First-principles data

Q: What does r²SCAN+D3(BJ) give for PCl₂ (space group P-1, triclinic)?
A: The formation energy from the elements is -0.71 eV atom⁻¹.

Q: What does PET-OMat-S (machine-learned potential) give for Fe₅Tl (space group P4/mmm, tetragonal)?
A: The K_0 is 104 GPa.

Q: What does DFT (PBEsol) give for Ti₃CrCN (space group Amm2, orthorhombic) (spins 120° spiral)?
A: The density of states within about 0.4 eV of the Fermi energy is 0.594 states/eV per atom, the maximum local spin moment is 0.398 μB and the energy relative to the ferromagnetically initialized state is -1.660 meV per Cr atom.

Task: estimate the DFT (PBEsol) result for Zr2MnZn (space group P4/mmm).
Answer: density of states within about 0.2 eV of the Fermi energy 0.814 states/eV per atom and mean magnitude of the group velocity on the Fermi surface 3.270 10⁵ m/s

Q: What does hybrid DFT (HSE06) give for Ni₁₂AlAgCu₂ (space group P-1, triclinic)?
A: The density of states within about 0.4 eV of the Fermi energy is 0.296 states/eV per atom, the spin polarisation of the electronic states near the Fermi level is -28.05 % and the maximum local spin moment is 0.973 μB.

Q: What does SevenNet-l3i5+D3(BJ) (machine-learned potential) give for MgCd₄Te₅ (space group R3m, rhombohedral)?
A: The V/N is 34.4 Å³/atom.

Task: estimate the DFT (PBEsol) result for Pb₂BiTaO₆ (space group Pmm2, orthorhombic).
Answer: calculated E_g 1.34 eV

Q: What does r²SCAN+D3(BJ) give for CS₁₄ (space group R-3m, rhombohedral) (at 1.5 GPa)?
A: The softest optical mode frequency at q = 0 (negative if unstable) is 36.37 cm⁻¹.

Q: What does DFT-LDA give for RhCu7 (space group Fm-3m) (-1% biaxial strain in the (001) plane)?
A: The density of states within about 0.2 eV of the Fermi energy is 0.443 states/eV per atom, the E(ε) − E(0) is 1.213 meV atom⁻¹ and the half-trace of the in-plane stress tensor (compression negative) is -1.835 GPa.

Q: What does B1WC give for SiC (space group P3m1) (-2% uniaxial strain along [1-100])?
A: The calculated E_g is 2.43 eV.
As measured, unstrained SiC (6H, P63mc) has a band gap of 3.02 eV (298 K).

Q: What does PBE0 give for InAl₅SbAs₅ (space group P3m1, trigonal)?
A: The absorption edge at α = 10 μm⁻¹ is 3.626 eV, the 589 nm reflectivity is 25.54 %, the refractive index at a wavelength of 589 nm is 3.044, the extinction coefficient at 589 nm is 0.006, the refractive index at a wavelength of 193 nm is 2.119 and the extinction coefficient at 193 nm is 2.917.

Task: estimate the DFT (PBEsol) result for PbHgSSe (space group P2/m).
Answer: V/N 24.3 Å³/atom

Task: estimate the DFT (r2SCAN) result for CaInI₃ (space group R3m, rhombohedral).
Answer: V/N 47.7 Å³/atom

Q: What does HISS give for Co₄Ge (space group C2/c, monoclinic) (spins ferromagnetic)?
A: The density of states within about 0.2 eV of the Fermi energy is 0.258 states/eV per atom, the spin polarisation of the electronic states near the Fermi level is -21.91 % and the maximum local spin moment is 1.936 μB.

Task: estimate the DFT (PBEsol) result for Y₄CuAg₂In (space group R-3m, rhombohedral).
Answer: formation energy from the elements -0.36 eV atom⁻¹

Q: What does revTPSS give for NaLaZr₂O₆ (space group P4/mmm, tetragonal) (remark: doubtful: it includes the strain energy of another functional's geometry)?
A: The formation energy from the elements is -3.18 eV atom⁻¹.

Task: estimate the SG4 result for Zr₄Nb₅ (space group P-3m1, trigonal).
Answer: density of states within about 0.2 eV of the Fermi energy 1.331 states/eV per atom

Q: What does DFT (PBEsol) give for YLuC3N6 (space group R3)?
A: The median energy of optical transitions is 6.441 eV and the hole effective mass m_h* harmonically averaged over directions is 0.988 m_0.

Task: estimate the DFT (PBEsol) result for Ta₃Ag (space group Cmmm, orthorhombic) (at 8 GPa).
Answer: density of states within about 0.2 eV of the Fermi energy 0.746 states/eV per atom and mean magnitude of the group velocity on the Fermi surface 4.288 10⁵ m/s

Q: What does DFT (r2SCAN) give for RuNi₂Al₃ (space group P4/mmm, tetragonal)?
A: The V/N is 12.4 Å³/atom.

Q: What does DFT (PBEsol) give for Cd₃PCl₃ (space group Pm, monoclinic) (on the lattice of Cd3AsCl3)?
A: The arithmetic mean of the Voigt and Reuss shear moduli is 8.29 GPa, the Hill-averaged Young's modulus is 21.40 GPa, the Poisson's ratio ν_H in the Hill approximation is 0.291, the longitudinal sound velocity v_l (polycrystalline) is 2.798 km s⁻¹ and the S-wave velocity of the polycrystalline material is 1.518 km s⁻¹.

Task: estimate the vdW-DF3-opt1 result for Ag2CuSn2 (space group I4mm).
Answer: density of states within about 0.2 eV of the Fermi energy 0.338 states/eV per atom

Q: What does r²SCAN+SOC give for Ba₂Pt₃CuSn₄ (space group P-4m2, tetragonal) (at 0.5 GPa)?
A: The density of states within about 0.2 eV of the Fermi energy is 0.471 states/eV per atom.

Q: What does PBEsol+D3 give for Li₂TeCl₆ (space group P-31m, trigonal) (P-31m order with 33% unlike pairs) (remark: doubtful: it includes the strain energy of another functional's geometry)?
A: The ΔE relative to the P-31m ordered structure (67% unlike pairs) is 306.2 meV atom⁻¹.

Q: What does PET-OMat-S (machine-learned potential) give for BaCaCuZn₄Ge₃ (space group P-4m2, tetragonal) (+1.5% biaxial strain in the (001) plane)?
A: The E(ε) − E(0) is 1.471 meV atom⁻¹ and the half-trace of the in-plane stress tensor (compression negative) is 0.752 GPa.

Q: What does PET-OMat-S (machine-learned potential) give for Co₃Ni₅ (space group P4/mmm, tetragonal)?
A: The c44 is 134.5 GPa, the Poisson's ratio ν_H in the Hill approximation is 0.284, the longitudinal sound velocity v_l (polycrystalline) is 5.988 km s⁻¹, the S-wave velocity of the polycrystalline material is 3.286 km s⁻¹ and the θ_D from the mean sound velocity is 493.6 K.

Q: What does HSE12 give for Mn₂CoGe (space group P4/mmm, tetragonal) (remark: doubtful: it relaxed to a cell whose proportions differ from the given one's by over 8%)?
A: The calculated E_g is 0.00 eV.

Task: estimate the DFT (PBEsol) result for InVO₄ (space group I4₁/a, tetragonal) (on the lattice of ScVO4) (remark: doubtful).
Answer: hole effective mass m_h* harmonically averaged over directions 1.627 m_0

Q: What does DFT (PBEsol) give for CdSnZn₂Te₄ (space group Ama2, orthorhombic)?
A: The formation energy from the elements is -0.23 eV atom⁻¹.

Q: What does hybrid DFT (HSE06) give for Mg₄Ge₃Se₅Te₂ (space group R3m, rhombohedral) (-3% biaxial strain in the (0001) plane, other dimensions held)?
A: The calculated E_g is 0.75 eV.

Task: estimate the hybrid DFT (HSE06) result for In₂Ga₃AlAs₆ (space group P1, triclinic) (remark: doubtful: it includes the strain energy of another functional's geometry).
Answer: energy per atom referenced to the C222 atomic arrangement -0.913 meV atom⁻¹

Q: What does DFT (PBEsol) give for VPd3 (space group Pm-3m) (spins parallel)?
A: The total magnetic moment per atom is 0.30 μ_B/atom.